Calculated properties

## hexagonal Ru [P6₃/mmc], [12̄10] step (for a miscut toward (101̄0)) on the (101̄1) surface, unreconstructed, terrace ending in a close pair of planes, one layer high, from the vicinal (40-43) surface with terraces 18.2 Å wide, second lowest-energy edge termination in PBEsol, whose least coordinated atom is Ru with 6 neighbours, mean over the Ru atoms with 8 neighbours within 3.15 Å
GGA-PBEsol results
outward displacement from the bulk site (normal to the vicinal surface): -0.11 Å
mean change in its bond lengths from the bulk: -1.6 %
centre of its occupied d states (relative to the Fermi level): -2.63 eV

## monoclinic ZrO₂, Pb_Zr center, in its lowest form at each charge
r²SCAN results
remark: not checked against measurements
transition level above valence band (0/-2): 2.35 eV
pressure coefficient of the transition level's height above the valence band (0/-2): 39 meV/GPa
pressure coefficient of the transition level's depth below the conduction band (0/-2): -38 meV/GPa

## dissociation of Te(SiH₃)Cl into Te(SiH₃) and Cl in the gas phase
CCSD(T)//ωB97X-D3(BJ) results
remark: not checked against measurements
bond dissociation energy at 0 K: 2.47 eV

## aqueous [Fe(C2H3N3)(OH)(H2O)4]²⁺, octahedral, sextet, ligand bound by 1 ring N, protonated at ring N; ligand, in any protonation state: 1,2,3-triazole
ωB97M-V/SMD//B3LYP-D4 with 12 explicit outer waters results
total intrinsic atomic orbital charge on the outer waters: 0.54 e

## amorphous multicomponent oxide with In, Ga and Zn cations in a mole ratio of 1:1:2, O atom (bonded to 1 In and 2 Zn at 1.95 to 2.05 Å), defect-free, quenched sample 6
r2SCAN with semicore states results
remark: such values missed their lab check; a learned potential made the glass
quadrupole coupling C_Q of ¹⁷O: 5.52 MHz

## Cu2Sb [P4/nmm]
LAK results
remark: not checked against measurements
product ρλ of resistivity and mean free path (constant mean free path, along a): 10.6 ×10⁻¹⁶ Ω m²
product ρλ of resistivity and mean free path (constant mean free path, along c): 15.2 ×10⁻¹⁶ Ω m²
product ρλ of resistivity and mean free path (constant mean free path, averaged over directions): 11.8 ×10⁻¹⁶ Ω m²

## bare Cu(111), surface Cu atom (bonded to 9 Cu, and to Al of the adsorbate; 0.1 Å above the adsorbate-free surface's top heavy atom; one of 2 alike) beside intact adsorbed AlBr3, coverage 1.14 per nm²
r2SCAN on r2SCAN+rVV10 geometries results
Bader charge of Cu (ground state): -0.12 e
Bader charge of Cu (with the core hole, counting its charge): 0.40 e

## Si(001)-(2×1)-H surface with the in-plane lattice strained −1.5% from its unstrained value, reaction Si2H6(g) + H* → SiH3* + SiH4(g) (exchange with a surface group; the molecule's Si atom gives one of its own H atoms to the leaving group, and takes the surface's) at a surface Si atom, 2.29 nm² cell
transition-state theory on r2SCAN+rVV10 results
remark: not checked against measurements
log10 of the rate of crossing the barrier in s⁻¹ (from the gas at 1 Torr, per free site, 400 °C): -9.4
log10 of the rate of crossing the barrier in s⁻¹ (from the gas at 1 Torr, per free site, 600 °C): -6.7
log10 of the rate of crossing the barrier in s⁻¹ (from the gas at 1 Torr, per free site, 800 °C): -4.9
log10 of the rate of crossing the barrier in s⁻¹ (from the gas at 1 Torr, per free site, 1000 °C): -3.6
log10 of the rate constant of crossing the barrier in s⁻¹ (from the adsorbed state, 400 °C): -0.9
log10 of the rate constant of crossing the barrier in s⁻¹ (from the adsorbed state, 600 °C): 2.2

## the aqueous reaction HOCl + SiH2(SiH3)2 → HCl + SiH2(SiH3)(OSiH3), undissociated molecules at 1 mol/L in pure water, no explicit solvent
PBE0-D3(BJ)/SMD//B3LYP-D4 results
remark: checked against only a few measurements
Gibbs energy of reaction at 25 °C: -379.7 kJ/mol

## Y dopant on the Hf site at the 180° (110) domain wall in orthorhombic Pca2_1 Hf₀.₅Zr₀.₅O₂, with the tetragonal pattern reversed and the polar layers in register, cations ordered in planes that alternate along c, charge -1, defect at (0, 0, 0) of the non-polar parent's cell, one defect per 74 Å² of wall
r2SCAN on r2SCAN+rVV10 geometries results
remark: not checked against measurements; uncorrected for its images' field, which can attract the wall
binding energy to the wall (positive if they attract): 0.044 eV
size of its energy difference between the two domains: 0.001 eV

## reduced-density amorphous InGaZnO₄ (ρ = 4.75 g cm⁻³), O atom (bonded to 1 In, 1 Ga and 1 Zn; 2.74 Å from the defect) at interstitial H (charge -1; as H on metal; nearest metals Ga at 1.6 Å, In at 2.9 Å, Zn at 2.9 Å, In at 3.1 Å and Zn at 3.1 Å)
r²SCAN results
remark: not checked against measurements; a learned potential made the glass; the structure isn't a minimum in HSE06; usually not the lowest form at this charge; includes a lasting rearrangement of the glass; without the cell's charged background, about 0.2 eV higher per unit of positive charge; with the core hole its sign may differ
initial-state O 1s binding-energy shift (relative to its element's mean in the defect-free film): -0.64 eV
initial-state O 1s binding-energy shift (relative to the same atom without the defect): -0.06 eV

## isolated neutral He–Cr diatomic system, lowest electronic state found, relative to the separate atoms
scalar-relativistic r2SCAN results
remark: not checked against measurements
interaction energy (1.2 Å apart): 5.565 eV
interaction energy (1.3 Å apart): 3.624 eV
interaction energy (1.4 Å apart): 2.399 eV
interaction energy (1.5 Å apart): 1.629 eV
interaction energy (1.6 Å apart): 1.141 eV
interaction energy (1.8 Å apart): 0.620 eV

## TiN(111), with a full layer of O in the places of the next N, after adsorbing 19.4 Cl per nm², reaction HCl(g) → Cl(surface) + 1/2 H2(g), 0.93 nm² cell
rev-vdW-DF2//r2SCAN+rVV10 results
remark: not checked against measurements; a rebuilt layer, which a real surface needn't reach
mean reaction energy (from zero up to this coverage): -0.20 eV

## Mo-doped SnO₂ (P42/mnm, 2.08% of Sn sites substituted, 5.7×10²⁰ cm⁻³), periodic array of neutral dopants, at the undoped r2SCAN lattice, no spin-orbit coupling
LAK on r2SCAN geometries results
remark: not checked against measurements
mean energy of the second-lowest minority-spin Mo d level in the conduction band (above the valence band edge): 4.65 eV
bottom of the second-lowest minority-spin Mo d level in the conduction band (above the valence band edge): 4.53 eV
top of the second-lowest minority-spin Mo d level in the conduction band (above the valence band edge): 4.74 eV
filling of the second-lowest minority-spin Mo d level in the conduction band: 0.0 %
share on Mo of the second-lowest minority-spin Mo d level in the conduction band: 54 %

## MoO₂(NH₂)Cl* → MoO₂(NH)Cl* + H* on the Mo/N-terminated β-Mo₂N(001) surface
optB88-vdW//rev-vdW-DF2 results
remark: this method puts whole depositions too far uphill; the program warned about an electronic state
reaction energy (each species adsorbed separately): 0.50 eV

## monoclinic HfO₂ [P2₁/c], Ruᵢ center, charge 0
r²SCAN results
Bader charge of O (mean over 4 atoms 2.1 Å from the defect's centre): -1.27 e
Bader charge of Hf (mean over 2 atoms 2.5 Å from the defect's centre): 2.51 e
Bader charge of O (one atom 2.7 Å from the defect's centre): -1.34 e
Bader charge of Hf (one atom 2.8 Å from the defect's centre): 2.60 e
Bader charge of O (one atom 2.9 Å from the defect's centre): -1.35 e
Bader charge of Hf (one atom 2.9 Å from the defect's centre): 2.62 e

## otherwise Cl-covered Si(001)-2×1 with rebonded SB steps, reaction Cl* + H* → HCl(g) (recombinative desorption) at two neighbouring rebonded atoms at a step's foot (Si-Cl and Ge-H), 4.73 nm² cell
transition-state theory on RPBE//r2SCAN+rVV10 results
remark: r2SCAN+rVV10 missed its lab check on barriers; the products lie above the transition state; the saddle may be that of another motion
log10 of the rate constant of crossing the barrier in s⁻¹ (400 °C): -1.5
log10 of the rate constant of crossing the barrier in s⁻¹ (600 °C): 2.1
log10 of the rate constant of crossing the barrier in s⁻¹ (800 °C): 4.4
log10 of the rate constant of crossing the barrier in s⁻¹ (1000 °C): 6.0

## Ga₂O₃ with an amorphous structure, Ga atom (bonded to 4 O; 3.66 Å from the defect) at interstitial H (charge -1; as a hydroxyl; nearest metals Ga at 2.4 Å, Ga at 2.7 Å, Ga at 3.6 Å, Ga at 3.7 Å and Ga at 3.7 Å)
r²SCAN results
remark: not checked against measurements; a learned potential made the glass; metals trap two of the electrons, and in HSE06 such forms are almost never as stable as charge +1; without the cell's charged background, about 0.2 eV higher per unit of positive charge; with the core hole its sign may differ
initial-state Ga 1s binding-energy shift (relative to its element's mean in the defect-free film): 0.10 eV
initial-state Ga 1s binding-energy shift (relative to the same atom without the defect): 0.04 eV

## diffusion of the Si self-interstitial along the Σ5 (210)[001] symmetric tilt grain boundary in fluorite NiSi2
GGA-PBEsol results
remark: not checked against measurements; the defect's lowest form includes an antisite, and might come apart
segregation energy from the same defect in bulk NiSi2 (negative if bound): -3.60 eV

## H2O adsorbed on hydroxylated wurtzite ZnO(10-10), with 3.0 terminal OH, 3.0 bridging OH and 3.0 H2O per nm², coverage 0.75 per nm², intact
r2SCAN+rVV10 results
shortest hydrogen bond (O-H···O, from the surface's H to the acceptor): 1.61 Å
largest change in O-H bond length on adsorption: 0.040 Å

## Ge(001)-(2×1), bare except at the reaction site, reaction H* + H* → H2(g) (recombinative desorption) at the two atoms of one dimer (Ge-H and Ge-H), 2.56 nm² cell
HSE06-D3(BJ)//r2SCAN+rVV10 results
remark: r2SCAN+rVV10 missed its lab check on barriers; a higher saddle may lie on the way; other bonds change too; the surface rearranged as it relaxed
activation barrier: 1.98 eV
reverse barrier (from the adsorbed products): 0.88 eV

## Pt_3 cluster on 1L-MoS₂, unreacted with the surface
rev-vdW-DF2 results
remark: the same calculation in r2SCAN+rVV10 missed its lab check
energy of the heaped or upright form less the flat-lying form: -0.50 eV

## an O vacancy near the interface of amorphous Al2O3 on amorphous InGaZnO4, 0.6 Å into the amorphous Al2O3 from interface 1, total charge 0, reaction: the O vacancy + H2 → 2 H on its cations
r2SCAN+rVV10 results
remark: one path at one site in one model; may include a change elsewhere in the stack; its electrons have left the vacancy; not checked against measurements
reverse barrier: 0.92 eV

## TaSi2 [P6222], Mg on Si's site
r²SCAN results
remark: not checked against measurements
solution energy (against bulk Mg and bulk Si): 1.25 eV